rev-vdW-DF2 predicts that the reaction Al(N(CH3)2)(iPr-amd)* → Al(iPr-amd)* + N(CH3)2* on Al-terminated Ni2Al3(10-11) (iPr-amd: N,N'-diisopropylacetamidinate) has a length of the breaking Al-N bond in the transition state of 2.52 angstrom, an absolute value of the transition-state imaginary frequency, frozen slab of 91 cm^-1, a Bader charge on the adsorbate in the transition state (net) of -2.32 e and a ZPE difference between transition state and initial state of -0.03 eV.

rev-vdW-DF2 gives Al–N(CH3)2 bond cleavage in Al(N(CH3)2)F* to AlF* + N(CH3)2* on the Al-terminated (110) surface of D023-ZrAl3 a length of the breaking Al-N bond in the transition state of 2.98 angstrom, an absolute value of the transition-state imaginary frequency, frozen slab of 138 cm^-1, a Bader charge on the adsorbate in the transition state (net) of -0.93 e and a ZPE difference between transition state and initial state of -0.04 eV.